- aqueous reaction Si(OH)F$_2$-NHSiH$_3$ + F⁻ + NH$_4$⁺ (Si–N cleavage, silicon nitride cluster model), associative mechanism, 3 additional explicit waters, preformed etchant complex at 1 mol/L: r2SCAN-D4/SMD//B3LYP-D4 (remark: this method missed its lab check; ωB97M-V's Si-N barriers are far below those from measured etch rates) largest free energy barrier at 25 °C measured from the reactants or any preceding minimum 36.9 kJ mol⁻¹, log10 of the reaction rate per bond in 1/s from the Eyring equation at 25 °C with the preassociated etchant complex at 1 M 6.3
- alpha-Al$_2$O$_3$ (space group R$\bar{3}$c, #167), Li$_\text{Al}$, charge -1, spin 1/2, about C1 symmetry, nucleus: O with 3 Al at 1.87 to 2.01 Å, with the most spin: r2SCAN on HSE06 geometries C$_Q$(¹⁷O) -10.8 MHz, ∫(ρ↑ − ρ↓) dV over the atom's Voronoi cell 0.671 electrons
- ZrN (space group Fm-3m), He trapped at a vacancy of Zr, He next to 6 N: r²SCAN shortest He-N interatomic distance 2.40 Å, He–vacancy distance (vacancy on the nearest ideal Zr site) 0.00 Å
- reaction Rh(C2H4)2(acac)* → Rh(CH3C(O)CHC(CH2)O)(C2H4)2* + H* on Rh(211) precovered with 7.9 O per nm², 1.78 nm² cell, acac: acetylacetonate: r2SCAN+rVV10//rev-vdW-DF2 (remark: the same calculation in rev-vdW-DF2 missed its lab check on clean surfaces' barriers; the surface itself rearranges; the slab's lower magnetic state isn't used) activation energy from the adsorbed reactant 1.46 eV
- indium zinc oxide (amorphous, 2 In per 1 Zn), In atom (bonded to 6 O; 3.80 Å from the defect) at interstitial H (charge -1; as H on metal; nearest metals In at 1.8 Å, In at 1.9 Å, Zn at 2.6 Å, In at 3.2 Å and Zn at 3.5 Å): HSE06 on r2SCAN geometries (remark: such values missed their lab check, which had only other elements; a learned potential made the glass; usually not the lowest form at this charge) quadrupole coupling constant C_Q of ¹¹⁵In 175 MHz
- wurtzite GaN, Sn$_\text{Ga}$–Li$_\text{Ga}$ center, charge 0, spin 1/2, about C1 symmetry, nucleus: N with 4 Ga at 1.95 Å, 2.99 Å from the atom with the most spin: r2SCAN on HSE06 geometries (remark: in a test radical the isotropic part was over 25% off the all-electron value) ¹⁴N isotropic hyperfine coupling constant 4.91 MHz, ¹⁴N anisotropic hyperfine constant b (A∥ = a + 2b) 3.02 MHz
- amorphous In-Zn oxide (In:Zn = 5:1), Zn atom (neighbours O at 1.85, 1.86 and 1.94 Å; H at 1.75 Å; nearest metal In at 3.08 Å; 1.75 Å from the defect) at interstitial H (charge 0; as H on metal; nearest metals Zn at 1.8 Å, In at 2.2 Å, In at 2.8 Å, In at 3.0 Å and Zn at 3.1 Å): LAK on r2SCAN geometries (remark: a learned potential made the glass; the structure isn't a minimum in HSE06; this form is never the stable one in HSE06) integrated s spin density within the atom's PAW sphere -0.014 electrons, on-site p spin magnetisation within the PAW radius 0.004 electrons, l = 2 spin population in the atom's PAW augmentation sphere 0.082 electrons
- clean InN(0001)-2×2 with In adatoms, reaction PH3(g) → PH2* + H* (dissociative adsorption; PH2 goes to the In rest atom and H to the In adatom) at an adatom and the nearest rest atom (bare In and bare In), 1.30 nm² cell: transition-state theory on rev-vdW-DF2//r2SCAN+rVV10 (remark: r2SCAN+rVV10 missed its lab check on barriers; its electronic state is in doubt; the surface has already gained unpaired spins) log10 of the rate constant in s⁻¹ from the adsorbed state at 400 °C 8.5, log10 of the rate constant in s⁻¹ from the adsorbed state at 550 °C 9.3, log10 of the rate constant in s⁻¹ from the adsorbed state at 700 °C 9.8
- W_Se point defect in suspended monolayer 2H-MoSe$_2$: HSE (remark: not checked against measurements) formation energy, neutral charge state, elemental references bcc W and solid Se 6.15 eV
- the reaction SiF3CH3* → SiF2CH3* + F* on Mo/Si-terminated tetragonal MoSi2(110): harmonic transition-state theory on rev-vdW-DF2 (remark: this method missed its lab check on barriers; DFT didn't follow the whole path) base-10 logarithm of the forward reaction rate constant in s⁻¹ at 200 °C 5.6, base-10 logarithm of the forward reaction rate constant in s⁻¹ at 300 °C 6.8, base-10 logarithm of the forward reaction rate constant in s⁻¹ at 400 °C 7.6, 300 °C reverse rate constant per site at unit coverages, log10(k/s⁻¹) 6.2, log10 of the reactive sticking coefficient at 300 °C -5.8
- interstitial O near the a-HfO$_2$/a-Al$_2$O$_3$ interface, interface 2, depth 4.4 Å into a-HfO$_2$, CN(Hf) = 1 and CN(O) = 2 for charge +2, CN(Hf) = 3 for charge -2: r²SCAN (remark: one site in one model; not converged with the cell's size; the same calculation in HSE06 missed its lab check) effective electron correlation energy, U_eff, of the defect in charge state 0 0.88 eV, effective electron correlation energy, U_eff, of the defect in charge state -1 -0.78 eV
- Si(100)-(2×1), with one OH and one H on each dimer, and every OH on the same side of the row, band of the antisymmetric Hf-Cl stretch of Cl bonded to Hf (one mode per cell) at the reacting site after the step O-H* + O-HfCl3* → (O)2HfCl2* + HCl (earlier: HfCl4 binds at O-H and loses Cl as HCl), 1.2 nm² cell: GGA-PBEsol (remark: the product may have lower forms) harmonic vibrational wavenumber ν̃ 385 1/cm
- the aqueous cleavage of the Si-N bond of Si(NHSiH3)(NH2)2-NH2 (a cluster model of silicon nitride) by two HF, 3 further explicit waters, etchant at 1 mol/L, its parts already together, associative path: ωB97M-V/SMD//B3LYP-D4 (remark: this method missed its lab check) third-transition-state electronic energy relative to separated reactants, Si-O bond making with H transfer -126.3 kJ mol⁻¹, E$_{rel}$ of intermediate 4 (adduct, electronic energy, zero at isolated reactants) -146.0 kJ mol⁻¹, electronic energy of adduct intermediate I5 measured from the separated-reactant limit -141.2 kJ mol⁻¹, electronic energy of TS4 (H transfer) relative to the separated reactants -121.6 kJ mol⁻¹, electronic energy of the sixth intermediate relative to the separated reactants (adduct) -212.7 kJ/mol, electronic energy of the fifth transition state (Si–N bond breaking) relative to the isolated reactants -167.8 kJ mol⁻¹
- aqueous conversion of [ZnI2(H2O)2] (tetrahedral, singlet) to [ZnI2(H2O)4] (octahedral, singlet), H₂O(l) used to balance the equation: r2SCAN-D4/SMD//B3LYP-D4 with no outer waters (remark: not checked against measurements) ΔG° at 25 °C 30.5 kJ mol⁻¹
- OH-terminated α-cristobalite SiO$_2$(101) with 4.9 single Si-OH groups per nm², band of the bend of OH bonded to Si (mixed with the Si-O stretch of OH bonded to Si; the lower in wavenumber of 2 such; 3 modes per cell) at the reacting site after the step O-H* + Hf(OMe)4 → O-Hf(OMe)3* + MeOH, 1.6 nm² per periodic cell: r2SCAN+rVV10 (remark: such values missed their lab check in r2SCAN+rVV10; the product may have lower forms) harmonic frequency ω of the band's lowest-frequency mode 873 1/cm, ν̃_harm of the band's highest-wavenumber component 912 1/cm, harmonic vibrational wavenumber for light polarised along the surface normal 909 1/cm, ω$_{harm}$ (E ∥ surface) 894 1/cm
- a-InGaZnO (In:Ga:Zn = 2:1:3), O atom (bonded to 1 In and 3 Zn; to 2 In and 2 Zn without the defect; 3.09 Å from the defect) at an O vacancy (charge 0; the missing O was bonded to 1 Ga and 3 Zn; nearest metals Ga at 1.6 Å, Zn at 1.7 Å, Zn at 1.9 Å, Zn at 2.4 Å and Zn at 3.4 Å): r²SCAN (remark: not checked against measurements; a learned potential made the glass; with the core hole its sign may differ) O 1s binding energy shift in the initial-state approximation, relative to the O mean in the pristine film -0.15 eV, O 1s binding energy shift without final-state effects, relative to the same atom in the absence of the defect -0.24 eV
- A-La$_2$O$_3$, Co$_\text{La}$, spin-polarized, total moment 3 μB at charge state -1 and 2 μB at charge state -2, not the lowest-energy structure but a metastable one at charge state -2: HISS (remark: it has rearranged away from the named sites; one vibration describes it poorly; such values missed their lab check) S$_{HR}$ in charge state -1, from the geometry of charge state -2 47, 1D effective phonon energy ħΩ, charge -1, -1/-2 CCD 35 meV, 1D effective phonon energy ħΩ, charge -2, -1/-2 CCD 18 meV
- CO adsorbed on the Si-terminated NbSi$_2$(10$\bar{1}$2) surface pre-covered by 11.7 O nm⁻², slab cell with a surface area of 1.53 nm²: rev-vdW-DF2 (remark: the surface itself rearranges; the layer rearranges into a higher form than its reference, and a lower one may exist; the layer has a lower arrangement that the search missed; may include a further rebuilding of the surface) minimum bond length from adsorbed-species carbon to surface niobium 2.11 Å, intra-adsorbate C–O bond length 1.16 Å
- F-terminated amorphous HfO$_2$ (6.7 F nm⁻²), Si atom (bonded to 3 C and Cl) of intact adsorbed SiMe3Cl, surface coverage 0.84 nm⁻²: r2SCAN+rVV10 (remark: one small patch, and a learned potential made the glass; the surface is metastable, as it has a lower form) min. Si-C bond distance 1.84 Å, maximum Si–C bond length 1.86 Å, bond distance R(Si–Cl) 2.14 Å, perpendicular height above the outermost heavy atom of the adsorbate-free substrate 0.2 Å
- zinc-blende SiGe (space group F-43m), P on Ge's site next to a vacancy of Si, an ordered alloy, net spin 0 μB at charge +1 and 1 μB at charge 0: HISS ΔQ (+1/0) 2.89 amu^½ Å, ΔR$_{max}$ between charge states +1 and 0 0.18 Å
- H out-diffusion at the ferromagnetic Co(0001) surface, weakest-bound H_ads of 7 per cell (14.7 atoms nm⁻²), starting 2.15–4.3 Å below the surface and ending in the first 2.15 Å below it, both at minimum-energy sites, coadsorbates staying on the surface: rev-vdW-DF2 (remark: not checked against measurements) zero-point-exclusive overall barrier height 0.61 eV, barrier zero-point correction ΔZPE 0.02 eV, pre-exponential factor at 300 °C 9.3e+12 s⁻¹
- beta-Si3N4 (space group P63/m), As on Si's site, charge -3, As relaxed off the site, like an interstitial beside a vacancy, no free-carrier scattering, 1e20 defects/cm³, averaged over directions: r2SCAN + T-matrix and Boltzmann transport (remark: this method missed its lab check on dopants that give free carriers; the defect's scattering is probably a little low; this method makes the pure crystal's conductivity far too high) increase in thermal resistivity at room temperature 11 m K/kW
- Hdmap adsorbed on Al-terminated Ni2Al3(10-11), Hdmap: 1-dimethylamino-2-propanol: r2SCAN+rVV10//rev-vdW-DF2 (remark: the same calculation in rev-vdW-DF2 missed its lab check on binding energies) G$_{ads}$ (harmonic), 10 Pa, 200 °C -0.04 eV, G$_{ads}$ (harmonic), 10 Pa, 300 °C 0.26 eV, G$_{ads}$ (harmonic), 10 Pa, 400 °C 0.54 eV
- bare β-Ga2O3(010), Si atom (in C3H9Si; bonded to 3 C, and to O of the surface) of reacted SiHMe3 (split into C3H9Si (on O) and H (on Ga)), coverage 0.73 per nm²: r2SCAN ΔSCF on r2SCAN+rVV10 geometries (remark: its lab check passed, but had no case like this; the surface is metastable, as it has a lower form; other products may be lower) BE(Si 2p3/2) relative to E$_{vac}$ of the surface prior to adsorption (single-line experimental calibration) 106.55 eV
- monoclinic ZrO$_2$ (space group P2$_1$/c, #14), Ti$_\text{Zr}$–N$_\text{O}$ center, charge 0, spin 1/2, on the O site with 3 Zr at a mean 2.09 Å, about C1 symmetry, nucleus: O with 3 Zr at 2.05 to 2.16 Å, 2.83 Å from the atom with the most spin: r2SCAN on HSE06 geometries (remark: this charge is never the stable one; in a test radical the isotropic part was over 25% off the all-electron value) ¹⁷O Fermi contact term -6.60 MHz, ¹⁷O anisotropic hfi parameter (A∥ − a)/2 -4.41 MHz
- polar o-ZrO$_2$ with 12.5% of the cations replaced by Sc and 3.12% of the O sites left vacant as compensation, coherent with the (001) plane of the polar phase at +2% biaxial strain, in its own most stable orientation, one SQS supercell (Zr$_{28}$Sc$_4$O$_{62}$): r2SCAN+rVV10 unit-cell volume per cation site 34.51 Å³, (σ$_{xx}$ + σ$_{yy}$)/2 with z along the plane normal, tensile positive 5.3 GPa
- interstitial H in non-crystalline In-Mg oxide of metal ratio In:Mg = 5:1, S2 (145-atom structural model): DD-PBE0 (remark: a learned potential made the glass; not checked against measurements) (+1/-1) transition level below the conduction band minimum (most stable site for each charge state, hydride only for charge -1) -0.92 eV, depth of the thermodynamic transition level ε(+1/-1) below the CBM, using the most stable site for each charge -0.49 eV
- splitting of Si$_2$H$_6$* into 2 SiH$_3$* on the ruthenium (0001) facet bearing an acetylacetonate (acac) adlayer of 2.5 ligands per nm², 1.59 nm² cell, acac: acetylacetonate: RPBE//rev-vdW-DF2 (remark: the top lies below the separated reactants or products) E$_{TS}$ − E(separately adsorbed products) 0.04 eV
- excess Sc atom in non-crystalline La$_2$O$_3$, defect charge +3, ensemble average over cells: r2SCAN+rVV10 on r2SCAN geometries (remark: not checked against measurements; a learned potential made the glass; a saddle is unconfirmed; a lower path may be missing; the glass settles at the lowest site, which raises the barrier) barrier for 10 Å migration out of its deepest site 8.71 eV
- Al in place of Zr paired with a vacancy of O at the 180° domain wall on (010) in polar orthorhombic (Pca21) ZrO2, with the tetragonal pattern kept and the polar layers in register, charge +1, defect at (0, 0, 0) and (0.25, -0.25, -0.25) of the non-polar parent's cell, 3-fold O site, one defect per 54 Å² of wall, wall moving with oxygen staying in its cation tetrahedron: LDA on r2SCAN+rVV10 geometries (remark: not checked against measurements; may be far too low, as this method favours a form midway through the step) domain-wall motion barrier without the defect, for the same wall area 0.174 eV
- surface reaction cyclo[C(CH$_3$)(NCH$_3$)N(CH$_3$)Si](ads) → SiN(C(CH$_3$)(NCH$_3$))(CH$_3$)(ads) on Ni(111): harmonic transition-state theory on r2SCAN+rVV10//rev-vdW-DF2 (remark: the same calculation in rev-vdW-DF2 missed its lab check on barriers; a bond is so stretched that an adsorbate may be little more than its pieces; the saddle has no imaginary mode on a rigid slab) base-10 logarithm of the forward reaction rate constant in s⁻¹ at 200 °C 11.8, base-10 logarithm of the forward reaction rate constant in s⁻¹ at 300 °C 11.9, base-10 logarithm of the forward reaction rate constant in s⁻¹ at 400 °C 12.0
- layered hexagonal (held flat) GaN with Ca on 16.7% of the cation sites and Zr on 16.7% of the cation sites, clamped to the wurtzite phase's (0001) plane at +2% biaxial strain, one quasi-random Ga32Ca8Zr8N48 cell: HSE06 on r2SCAN+rVV10 geometries (remark: this method missed its lab check) calculated energy gap (counting any defect levels) 2.30 eV